{"compound": "adsorbate-free Cu(111) against model SiOCH (methylated a-SiO₂, 2.8 Si-bound CH₃ and 1.4 OH per square nanometre)", "system": "initial uptake of bis(cyclopentadienyl)ruthenium with no inhibitor, gas-phase precursor at a pressure of 10 Pa", "method": "transition-state theory on optB88-vdW//r2SCAN+rVV10 (no better than guessing on published processes)", "remark": "r2SCAN+rVV10 missed its lab check on sticking probabilities; first steps on ideal surfaces, not a film's selectivity; one patch of a glass that a learned potential made; the slab may have a lower form; this approach missed its lab check on selectivity; uptake on Cu(111) may be too high; uptake on SiOCH may be too low", "log10 of the uptake rate on Cu(111) over that on SiOCH (150 °C)": 11.2, "log10 of the uptake rate on Cu(111) over that on SiOCH (250 °C)": 8.3, "log10 of the uptake rate on Cu(111) over that on SiOCH (350 °C)": 6.5}
{"compound": "Ta in place of one Al atom 2.2 Å below the Al/Ir-terminated IrAl(110) surface", "method": "RPBE on rescaled rev-vdW-DF2 geometries", "remark": "the same calculation in rev-vdW-DF2 missed its lab check on pure metals", "substitution energy (Ta taken from solid Ta, Al returned to solid Al) [eV]": 0.59, "segregation energy (from the like site 4.4 Å deep, negative if this site is favored) [eV]": -0.63}
{"compound": "Ni(cyclo[C(CHCH₃)CHCHCHCH]) adsorbed on Ni(111)", "method": "r2SCAN+rVV10//rev-vdW-DF2", "remark": "the same calculation in rev-vdW-DF2 missed its lab check", "formation energy (against Ni(s), CH4(g) and H2(g)) [eV]": 7.58}
{"compound": "H interstitial in amorphous In-Ga-Zn-O (In:Ga:Zn = 5:1:3)", "system": "O-In2Ga1 sites, averaged", "method": "DFT (r2SCAN)", "remark": "a learned potential made the glass; not checked against measurements", "energy relative to the average O site (charge +1) [eV]": 0.00}